Calculated properties

[DFT (r2SCAN)] Rh5Ge3 (Pbam, #55), (101)-oriented surface: surface energy = 1.75 J/m2
[r²SCAN+rVV10] Tl3ZnCl5 (I4/mcm, #140), (114)-oriented surface (remark: perhaps lowered by a distortion): surface energy = 0.32 J/m2
[DFT (r2SCAN)] BaPdSi (P213, #198), (410)-oriented surface: surface energy = 0.98 J/m2
[DFT (r2SCAN)] beryllium tungstate (P3121, #152), (11-24)-oriented surface (remark: perhaps lowered by a distortion): surface energy = 0.55 J/m2
[r²SCAN+rVV10] GdIn7Se19S (P21), (10-1) surface: surface energy = 0.18 J/m2
[DFT (r2SCAN)] In8Ge7O24(CO4) (Cm, #8), (10-1)-oriented surface (remark: may be polar): surface energy = 1.12 J/m2
[DFT (r2SCAN)] ZrVN (P4/nmm, #129), (001)-oriented surface: surface energy = 1.46 J/m2
[r²SCAN+rVV10] HfSe (I41md, #109), (103)-oriented surface: surface energy = 1.73 J/m2
[DFT (r2SCAN)] KZnBe3AsTe3 (P3m1), (11-22) surface: surface energy = 0.40 J/m2
[r²SCAN+D4] GaTeI (P3m1, #156), (11-20)-oriented surface: surface energy = 0.31 J/m2
[r²SCAN+rVV10] BaSrPdTiO6 (F-43m, #216), (311)-oriented surface (remark: may be polar): surface energy = 1.70 J/m2
[DFT (r2SCAN)] La6Cu5Sb8 (P2221, #17), (112)-oriented surface: surface energy = 0.92 J/m2
[DFT (PBEsol)] ScO (Fm-3m), (311) surface: surface energy = 1.36 J/m2
[DFT (r2SCAN)] NbTcO4 (Pbcn), (130) surface: surface energy = 1.34 J/m2
[DFT (r2SCAN)] Na2ZnGeTe4 (I-4, #82), (211)-oriented surface: surface energy = 0.28 J/m2
[DFT (r2SCAN)] Zn2Sn2AsP3 (C2), (20-1) surface (remark: may be polar): surface energy = 0.94 J/m2